First-principles data

When Ba3TeO6 (space group Fm-3m) is calculated with r2SCAN meta-GGA, the formation enthalpy is -2.4 eV atom⁻¹.
When ScZr2Cu4Si4 (space group Immm) is calculated with r2SCAN meta-GGA, the formation enthalpy is -0.6 eV atom⁻¹.
We ran r2SCAN meta-GGA on W3IrB3 (space group Cmcm, No. 63) and found that its formation enthalpy is -0.3 eV atom⁻¹.
When C8H13CuN5O7 (space group P-1) is calculated with r²SCAN+rVV10, the formation enthalpy is -0.5 eV atom⁻¹.
We ran r2SCAN meta-GGA on Mg4Co7Sb6 (space group Im-3m, No. 229) and found that its formation enthalpy is -0.1 eV atom⁻¹.
We ran r²SCAN+U+rVV10 on NiSnF4 (space group C2, No. 5) and found that its formation enthalpy is -2.3 eV atom⁻¹.
We ran r²SCAN+rVV10 on NaIn5Se8 (space group P-42m, No. 111) and found that its formation enthalpy is -0.7 eV atom⁻¹.
When Na4Pu3HfTe8 (space group R-3m) is calculated with r²SCAN+rVV10, the formation enthalpy is -1.3 eV atom⁻¹.
We ran r²SCAN+rVV10 on Ba3SrCa2Te6 (space group C2/m, No. 12) and found that its formation enthalpy is -2.0 eV atom⁻¹.
We ran r2SCAN meta-GGA on K3HgF6 (space group P21/c) and found that its formation enthalpy is -2.3 eV atom⁻¹.
When Zr2TaNbGe2 (space group Immm, No. 71) is calculated with r2SCAN meta-GGA, the formation enthalpy is -0.7 eV atom⁻¹.
We ran r2SCAN meta-GGA on PrCo3P2 (space group Pmmn, No. 59) and found that its formation enthalpy is -0.8 eV atom⁻¹.